Calculated properties

| Formula | System | Theory | Remark | Result |
|---|---|---|---|---|
| β2 phase of the otherwise clean InAs(001)-(2×4) surface | reaction H2(g) + CH3* → H* + CH4(g) (exchange with a surface group; the molecule's H atom bonds to the surface group's C atom, and the rest of the molecule stays on the surface) at a surface In atom at the trench's edge, neighbouring As site occupied by H, cell area 2.96 nm² | transition-state theory on rev-vdW-DF2//r2SCAN+rVV10 | not checked against measurements | log10(rate/s⁻¹) per free site from the gas at 1 Torr, 400 °C -6.9; log10(rate/s⁻¹) per free site from the gas at 1 Torr, 550 °C -5.1; log10(rate/s⁻¹) per free site from the gas at 1 Torr, 700 °C -3.9 |
| otherwise H-covered 4H-SiC(0001) | reaction H(g) + CH3* → CH2* + H2(g) (abstraction by a radical) at a surface Si atom, neighbouring Si site occupied by H, cell area 0.98 nm² | transition-state theory on HSE06-D3(BJ)//r2SCAN+rVV10 | r2SCAN+rVV10 missed its lab check on barriers | log10(rate/s⁻¹) per free site from the gas at 1 Torr, 1100 °C 3.9; log10(rate/s⁻¹) per free site from the gas at 1 Torr, 1350 °C 4.1; log10(rate/s⁻¹) per free site from the gas at 1 Torr, 1600 °C 4.3 |
| clean m-ZrO$_{2}$(-111) | ligand transfer O* + CF4 → O-CF3* + F*, which hands F to a top Zr atom (originally bonded to 6 O), cell area 1.33 nm² | transition-state theory on rev-vdW-DF2//r2SCAN+rVV10 | not checked against measurements | log10(rate/s⁻¹) per free site, from the gas at 1 Torr and 150 °C -18.0; log10(rate/s⁻¹) per free site, from the gas at 1 Torr and 250 °C -14.1; log10(rate/s⁻¹) per free site, from the gas at 1 Torr and 350 °C -11.5; log10 of the rate constant (s⁻¹) from the adsorbed state at 150 °C -9.9; log10 of the rate constant (s⁻¹) from the adsorbed state at 250 °C -5.6; log10 of the rate constant (s⁻¹) from the adsorbed state at 350 °C -2.8 |
| clean GaP(110) | etch step CH2F2(g) → CH2F (on 1 P) + F (on 1 Ga) (CH2F2 breaking its C-F bond), cell area 1.25 nm² | transition-state theory on r2SCAN+rVV10 | not checked against measurements | log10(rate/s⁻¹) per free site, from the gas at 1 Torr and 25 °C -6.1; log10(rate/s⁻¹) per free site, from the gas at 1 Torr and 250 °C -2.9; log10(rate/s⁻¹) per free site, from the gas at 1 Torr and 600 °C -0.9; log10 of the rate constant (s⁻¹) from the adsorbed state at 25 °C -1.7; log10 of the rate constant (s⁻¹) from the adsorbed state at 250 °C 4.0; log10 of the rate constant (s⁻¹) from the adsorbed state at 600 °C 7.2 |
| Ge(111), with one F on each top Ge atom | etch step (*Ge)2GeF2 + HCl(g) → (*Ge)GeClF2 + *GeH (HCl breaking the Ge-Ge back bond; once the site has reacted with 1 F2), 1.25 nm² cell | transition-state theory on r2SCAN+rVV10 | this method missed its lab check on barriers; an adsorbed atom starts beneath the surface; other bonds change too | log10(rate/s⁻¹) per free site, from the gas at 1 Torr and 25 °C -13.3; log10(rate/s⁻¹) per free site, from the gas at 1 Torr and 250 °C -6.0; log10(rate/s⁻¹) per free site, from the gas at 1 Torr and 600 °C -2.0; log10 of the rate constant (s⁻¹) from the adsorbed state at 25 °C -7.6; log10 of the rate constant (s⁻¹) from the adsorbed state at 250 °C 1.2 |
| Cl-covered Si(111) | reaction SiH4(g) + Cl* → SiH3* + HCl(g) (exchange with a surface group; the two bonds swap partners) at a surface Si atom, 1.15 nm² cell | transition-state theory on r2SCAN+rVV10 | not checked against measurements; a lower path may exist | log10(r/s⁻¹) per free site from the gas at 1 Torr and 400 °C -26.5; log10(r/s⁻¹) per free site from the gas at 1 Torr and 600 °C -19.6; log10(r/s⁻¹) per free site from the gas at 1 Torr and 800 °C -15.3; log10(r/s⁻¹) per free site from the gas at 1 Torr and 1000 °C -12.3 |
| clean InP(110) | reaction MeOH → OMe* + H* (dissociative adsorption), surface supercell of 1.47 nm² | transition-state theory on RPBE//r2SCAN+rVV10 | r2SCAN+rVV10 missed its lab check on barriers | log10(rate/s⁻¹) per free site from the gas at 1 Torr, 100 °C -10.2; log10(rate/s⁻¹) per free site from the gas at 1 Torr, 200 °C -7.6; log10(rate/s⁻¹) per free site from the gas at 1 Torr, 300 °C -6.0; log10(rate/s⁻¹) per free site from the gas at 1 Torr, 400 °C -4.7; log10 of the rate constant in s⁻¹ from the adsorbed state at 100 °C -3.8; log10 of the rate constant in s⁻¹ from the adsorbed state at 200 °C -0.3 |
| otherwise clean AlSb(110) surface | reaction H2(g) + CH3* → H* + CH4(g) (exchange with a surface group; the molecule's H atom bonds to the surface group's C atom, and the rest of the molecule stays on the surface) at a surface Al atom, neighbouring Sb site occupied by H, cell area 1.61 nm² | transition-state theory on HSE06-D3(BJ)//r2SCAN+rVV10 | not checked against measurements | log10(rate/s⁻¹) per free site from the gas at 1 Torr, 400 °C -5.7; log10(rate/s⁻¹) per free site from the gas at 1 Torr, 550 °C -4.1; log10(rate/s⁻¹) per free site from the gas at 1 Torr, 700 °C -3.0 |
| amorphous SiO$_{2}$ surface with an F coverage of 4.1 nm⁻² | ligand transfer F* + GeCl4 → Cl* + GeFCl3, which hands Cl to a top Si atom (originally bonded to 3 O and 1 F), cell area 1.45 nm² | transition-state theory on HSE06-D3(BJ)//r2SCAN+rVV10 | r2SCAN+rVV10 missed its lab check on barriers; one patch of a glass that a learned potential made; the surface is metastable, as it has a lower form | log10(rate/s⁻¹) per free site, from the gas at 1 Torr and 150 °C -17.9; log10(rate/s⁻¹) per free site, from the gas at 1 Torr and 250 °C -14.3; log10(rate/s⁻¹) per free site, from the gas at 1 Torr and 350 °C -11.8; log10 of the rate constant (s⁻¹) from the adsorbed state at 150 °C -13.9; log10 of the rate constant (s⁻¹) from the adsorbed state at 250 °C -9.0; log10 of the rate constant (s⁻¹) from the adsorbed state at 350 °C -5.6 |
| HfF$_{4}$(100) facet | ligand transfer F* + GaCl3 → Cl* + GaFCl2, which hands Cl to a top Hf atom (originally bonded to 6 F), cell area 1.52 nm² | transition-state theory on rev-vdW-DF2//r2SCAN+rVV10 | r2SCAN+rVV10 missed its lab check on barriers; a higher saddle may lie on the way; the products lie above the transition state | log10(rate/s⁻¹) per free site, from the gas at 1 Torr and 250 °C 4.2; log10(rate/s⁻¹) per free site, from the gas at 1 Torr and 350 °C 3.5; log10 of the rate constant (s⁻¹) from the adsorbed state at 150 °C 6.7; log10 of the rate constant (s⁻¹) from the adsorbed state at 250 °C 7.7; log10 of the rate constant (s⁻¹) from the adsorbed state at 350 °C 8.4 |
| H-passivated InN(0001), except at the reaction site | reaction SiH2Cl2(g) + NH2* → NH(SiH2Cl)* + HCl(g) (exchange with a surface group; the two bonds swap partners) at a surface In atom, 75% H coverage of the top-layer atoms, H bonded to a neighbouring In, lateral cell area 1.30 nm² | transition-state theory on rev-vdW-DF2//r2SCAN+rVV10 | not checked against measurements; a higher saddle may lie on the way; the products lie above the transition state; the saddle may be that of another motion; the surface rearranged as it relaxed | log10(rate/s⁻¹) per free site from the gas at 1 Torr, 400 °C 2.8; log10(rate/s⁻¹) per free site from the gas at 1 Torr, 550 °C 2.8; log10(rate/s⁻¹) per free site from the gas at 1 Torr, 700 °C 2.8; log10(k/s⁻¹) from an intermediate at 400 °C 0.7; log10(k/s⁻¹) from an intermediate at 550 °C 3.1; log10(k/s⁻¹) from an intermediate at 700 °C 4.8 |
| F/NH-terminated β-Si$_{3}$N$_{4}$(0001) (6.0 F/nm², 6.0 NH/nm²) | etch step (*N)2(*NH)SiF + H2O(g) → (*N)(*NH)SiF(OH) + *NH (H2O breaking the Si-N back bond (to *N)), in-plane cell area of 1.50 nm² | transition-state theory on HSE06-D3(BJ)//r2SCAN+rVV10 | r2SCAN+rVV10 missed its lab check on barriers | log10(r/s⁻¹) for barrier crossing per vacant site from the gas at 1 Torr and 25 °C -22.6; log10(r/s⁻¹) for barrier crossing per vacant site from the gas at 1 Torr and 250 °C -12.3; log10(r/s⁻¹) for barrier crossing per vacant site from the gas at 1 Torr and 600 °C -6.7; log10 of the rate constant in s⁻¹ for reaction from the adsorbed state at 25 °C -19.0; log10 of the rate constant in s⁻¹ for reaction from the adsorbed state at 250 °C -6.4; log10 of the rate constant in s⁻¹ for reaction from the adsorbed state at 600 °C 0.3 |
| adsorbate-free (0001) surface of alpha-phase Al$_{2}$O$_{3}$ | etch step Br2(g) → Br (on 1 Al) + Br (on 1 O), with the surface's O-Al formed (Br2 breaking its Br-Br bond), in-plane cell area of 1.37 nm² | transition-state theory on rev-vdW-DF2//r2SCAN+rVV10 | not checked against measurements | log10(r/s⁻¹) for barrier crossing per vacant site from the gas at 1 Torr and 600 °C 3.8; log10 of the rate constant in s⁻¹ for reaction from the adsorbed state at 25 °C 5.7; log10 of the rate constant in s⁻¹ for reaction from the adsorbed state at 250 °C 8.6; log10 of the rate constant in s⁻¹ for reaction from the adsorbed state at 600 °C 10.1 |
| α-AlF3(01-12) at its sixfold site | ligand transfer F* + HBr → Br* + HF, which hands Br to a top Al atom (originally bonded to 6 F), 1.92 nm² cell | transition-state theory on ωB97M-V//r2SCAN+rVV10 | r2SCAN+rVV10 missed its lab check on barriers; a higher saddle may lie on the way; a lower path may exist; the products lie above the transition state | log10(rate/s⁻¹) per free site, from the gas at 1 Torr and 150 °C -2.4; log10(rate/s⁻¹) per free site, from the gas at 1 Torr and 250 °C -1.5; log10(rate/s⁻¹) per free site, from the gas at 1 Torr and 350 °C -0.9; log10 of the rate constant (s⁻¹) from the adsorbed state at 150 °C -1.1; log10 of the rate constant (s⁻¹) from the adsorbed state at 250 °C 1.6; log10 of the rate constant (s⁻¹) from the adsorbed state at 350 °C 3.5 |
| bare AlN(0001) with a (2×2) Al adatom reconstruction | reaction Si2H6(g) → SiH3* + SiH3* (dissociative adsorption; SiH3 goes to the Al adatom and SiH3 to the Al rest atom) at an adatom and the nearest rest atom (bare Al and bare Al), simulation cell of area 1.00 nm² | transition-state theory on r2SCAN+rVV10 | this method missed its lab check on barriers; one fragment hasn't reached its own site; the saddle may be that of another motion | log10(r/s⁻¹) per free site from the gas at 1 Torr and 1100 °C 4.1; log10(r/s⁻¹) per free site from the gas at 1 Torr and 1350 °C 3.8; log10(r/s⁻¹) per free site from the gas at 1 Torr and 1600 °C 3.6; log10 of the rate constant (s⁻¹) for reaction from the adsorbed state at 1100 °C 11.9; log10 of the rate constant (s⁻¹) for reaction from the adsorbed state at 1350 °C 12.0; log10 of the rate constant (s⁻¹) for reaction from the adsorbed state at 1600 °C 12.0 |
| SnF4(001) | ligand transfer F* + BCl3 → Cl* + BFCl2, which hands Cl to a top Sn atom (originally bonded to 6 F; already with 2 Cl in place of as many F), 1.65 nm² cell | transition-state theory on r2SCAN+rVV10 | this method missed its lab check on barriers | log10(rate/s⁻¹) per free site, from the gas at 1 Torr and 150 °C -4.0; log10(rate/s⁻¹) per free site, from the gas at 1 Torr and 250 °C -3.2; log10(rate/s⁻¹) per free site, from the gas at 1 Torr and 350 °C -2.6; log10 of the rate constant (s⁻¹) from the adsorbed state at 150 °C 3.6; log10 of the rate constant (s⁻¹) from the adsorbed state at 250 °C 5.0; log10 of the rate constant (s⁻¹) from the adsorbed state at 350 °C 5.9 |